When a substrate-free Hf₀.₅Zr₀.₅O₂ film 6 cation layers thick, cut parallel to the (001) plane of the monoclinic P21/c crystal (Hf and Zr in alternate planes, 2×1 cell, bare, doped with 1 Sr for Hf and 1 O vacancy per 53 Å² cell, dopants in the outermost cation layer at the face with the lower vacuum level before doping) is calculated with r²SCAN+rVV10 (remark: not checked against measurements; includes a lasting rearrangement of the host), the solution energy (taking up rock-salt SrO and giving off monoclinic HfO2) is -1.361 eV per Sr and the change on doping in the vacuum-level step (face with the higher vacuum level before doping minus face with the lower vacuum level before doping) is 1.30 eV.